Calculated properties

tetragonal Al$_2$Ni$_3$CuTi$_2$ (space group P-4m2) by MACE-MPA-0 (machine-learned potential) → G$_{VRH}$ 56.31 GPa, E$_{Hill}$ 150.2 GPa, elastic stiffness constant C$_{11}$ 254.4 GPa, elastic stiffness constant C$_{12}$ 64.96 GPa, elastic stiffness constant C$_{13}$ 132.0 GPa, elastic stiffness constant C$_{33}$ 186.1 GPa
hexagonal Nb$_2$BAs (space group P6$_3$/mmc) by HISS → lowest ω$_{opt}$(Γ) (< 0 if imaginary) 134.9 1/cm
rhombohedral Pt$_3$Cd$_2$Si (space group R-3m) by SevenNet-0 (machine-learned potential) (remark: without LO-TO splitting) → top zone-centre optical mode 260 1/cm
L21 AlRu$_2$Nb, -0.8% axial strain in the [001] direction by r2SCAN+SOC → average DOS within approximately ±0.2 eV of the Fermi level 0.046 states/eV per atom, elastic strain energy 1.070 meV atom⁻¹, uniaxial stress (+ tensile, − compressive) -2.956 GPa